Computed values

formula	system	theory	remark	log10 of the uptake rate on W(110) over that on SiO2 (150 °C)	log10 of the uptake rate on W(110) over that on SiO2 (250 °C)
bare W(110) versus amorphous SiO2 with 4.1 OH per nm²	initial uptake of HfCl4 after the inhibitor 1,2,4-triazole (100 Pa; a full layer wherever it stays), precursor at 10 Pa	transition-state theory on rev-vdW-DF2//r²SCAN+rVV10 (no better than guessing on published processes)	this method missed its lab check on sticking probabilities; first steps on ideal surfaces, not a film's selectivity; one patch of a glass that a learned potential made; the slab has a lower form; this approach missed its lab check on selectivity; uptake on W(110) may be too high	0.1	-0.1